Calculated properties

| Crystal | Space group | System | Method | Result |
|---|---|---|---|---|
| ordered Hf₀.₅Ti₀.₅N | P4/mmm | - | RPBE | electronic density of states near the Fermi level (within about 0.2 eV) 0.401 states/eV per atom; avg. Fermi velocity v_F 7.476 10⁵ m/s |
| SnGe₂Te₃ | Cm | - | PBE | computed smallest valence-to-conduction band gap at the same k-point 0.505 eV |
| delta′-niobium nitride | - | V_Nb⁰, supercell of 36 atoms | PBE | mean outward relaxation of the nearest neighbours around the defect 0.092 Å; largest host-atom relaxation distance 0.111 Å |
| MgSnO₂ | Pm | - | r2SCAN+D3(BJ) | unit-cell parameter a 6.176 Å; cell parameter along the b axis 3.996 Å; unit-cell parameter c 8.319 Å |